DFT (r2SCAN) gives PbAgKF6 [P312] a formation energy of -2.16 eV atom⁻¹.

PBEsol+D3(BJ) predicts that Zn2Sb2O7 [C2/m] has an effective mass of electrons of 0.27 m₀.

MACE-MPA-0 (machine-learned potential) predicts that Ni2SnSb [P-6m2] has a K0 of 105 GPa.

DFT (PBEsol) predicts that Pd2PtTi [P4/mmm] has a formation energy of -0.77 eV atom⁻¹.

rVV10 gives WTiSSe3 [P3m1] a lowest optical-branch frequency at the BZ center (negative for an imaginary mode) of 22.41 1/cm.

hybrid DFT (HSE06) predicts that Sr3CaO4 [Cmmm] (remark: doubtful: it includes the strain energy of another functional's geometry) has a formation energy of -2.80 eV atom⁻¹.

DFT (r2SCAN) predicts that AgSbSe [C2/m] has a N(E) within ~0.2 eV of EF of 0.142 states/eV per atom.

GFN1-xTB (tight binding) predicts that Al3PAs2 [I-4m2] (+1.6% (110) biaxial strain, out-of-plane dimension fixed) has a strain energy Es of 4.914 meV atom⁻¹ and a ⟨σ∥⟩ (tension positive) of 2.194 GPa.

hybrid DFT (HSE06) gives CaPb2SbBr2Cl [P4/mmm] a formation energy of -1.05 eV atom⁻¹.

DFT (r2SCAN) gives ZrNbCSn [P-3m1] a cell volume per atom of 17.0 A^3/atom.

DFT (PBEsol) gives NaAg3HfS4 [P-43m] an effective mass of electrons of 0.30 m₀.

hybrid DFT (HSE06) predicts that WCaO4 [P2/c] (remark: doubtful: it includes the strain energy of another functional's geometry) has an energy difference ΔE with respect to the I41/a phase of 18.09 meV atom⁻¹.

HSEsol gives AuNiTi2 [P4mm] a calculated band gap of 0.00 eV.

MACE-MPA-0 (machine-learned potential) gives W3Mo2Ta [P4/mmm] a lowest optical-branch frequency at the BZ center (negative for an imaginary mode) of 87.08 1/cm.

DFT (PBEsol) gives Cu6Ge2S [P-62m] a cell volume per atom of 13.0 A^3/atom.

r2SCANh gives AuPO4 [I-4] (keeping the AuAsO4 lattice) a calculated band gap of 2.52 eV.

hybrid DFT (HSE06) gives ScZnGaAl [Pmmm] (remark: doubtful: it includes the strain energy of another functional's geometry) a formation energy of -0.48 eV atom⁻¹.

DFT (PBEsol) predicts that IrLiSe2 [P-3m1] has an effective mass of electrons of 0.29 m₀.

MACE-MPA-0 (machine-learned potential) gives GaCuSr [P4/nmm] a C44 of 7.35 GPa, a ν_VRH of 0.236, an aggregate compressional wave velocity VP of 2.637 km/s, a polycrystalline transverse sound velocity of 1.551 km/s and a Debye temperature (elastic) of 176.0 K.

SevenNet-l3i5 (machine-learned potential) gives Y2Ir6B [Fm-3m] a Voigt–Reuss–Hill shear modulus of 49.84 GPa, a Hill Young's modulus EH of 137.7 GPa, a C11 of 265.2 GPa, a C12 of 158.8 GPa, a C44 of 47.73 GPa and a ν_VRH of 0.382.

vdW-DF3-opt2 gives Ru2Nb2TiN5 [P3m1] (remark: doubtful: it includes the strain energy of another functional's geometry) a formation energy of -0.56 eV atom⁻¹.

DD-r2SCANH predicts that tetragonal TiPbO3 [P4mm] (uniaxial [100] strain of +2%) has a calculated band gap of 3.32 eV.

DFT (PBEsol) predicts that InAl2P2As [P3m1] (+3% biaxial strain in the (10-10) plane) has a lowest optical-branch frequency at the BZ center (negative for an imaginary mode) of 56.50 1/cm, an average lattice thermal conductivity at 300 K of 18.30 W/mK, a lattice thermal conductivity perpendicular to the c axis at 300 K of 21.80 W/mK, a c-axis lattice thermal conductivity at 300 K of 11.30 W/mK and an orientation-averaged phonon thermal conductivity at 300 K for isotopically pure material of 18.32 W/mK.

MACE-MPA-0 (machine-learned potential) gives Ga3CuP2Se2 [P-4m2] a C44 of 40.28 GPa, a ν_VRH of 0.295, an aggregate compressional wave velocity VP of 4.857 km/s, a polycrystalline transverse sound velocity of 2.619 km/s and a Debye temperature (elastic) of 311.7 K.